[DFT-r2SCAN] Al₅C₃N [P6₃mc, no. 186]: static relative permittivity = 14.0
[DFT-PBEsol] K₂Li₂ThO₄ [C2/m, no. 12]: static relative permittivity = 10.2
[DFT-PBEsol] LuScB₂O₆ [R-3, no. 148]: static relative permittivity = 13.5
[DFT-PBEsol] LiBeBi [P63mc] (remark: doubtful): static relative permittivity = 22.5